Simulation summary

We ran PET-OMat-S (machine-learned potential) on URuGa₅ in P4/mmm, No. 123 (under uniaxial strain of +1.6% in the [001] direction) and found that its strain energy per atom is 1.372 meV per atom and its σ (uniaxial, tension positive) is 1.483 GPa. When Ta₃Os in Pm-3n, No. 223 (uniaxially strained by +1.5% along [110], zero transverse strain) is calculated with PBEsol, the mean density of states in a window of roughly ±0.2 eV centred on E_F is 0.589 states/eV per atom, the strain energy per atom is 4.643 meV per atom and the σ (uniaxial, tension positive) is 5.912 GPa.